Computed values

- Ge(100)-(2×1), with one H on each dimer atom, surface Ge atom (bonded to 3 Ge, and to O of the adsorbate; 0.1 Å below the adsorbate-free surface's top heavy atom) beside reacted O3 (turned into HO3 (with H from the slab, on Ge)), coverage 0.78 per nm²: r2SCAN ΔSCF on r2SCAN+rVV10 geometries (remark: a 3p hole stands in for the 3d one; other products may be lower) Ge 3d5/2 binding energy (referenced to the vacuum level of the adsorbate-free surface, calibrated to one measured line) 34.12 eV, Ge 3d5/2 CLS relative to the substrate component 0.47 eV, Ge 3d5/2 initial-state shift vs. the substrate line 0.24 eV, core-hole screening contribution to the Ge 3d5/2 BE shift relative to the substrate signal 0.23 eV